[LDA (VWN)] tetragonal AlBN2 [P-4m2, #115], at a pressure of 5 GPa: calculated smallest direct gap = 3.045 eV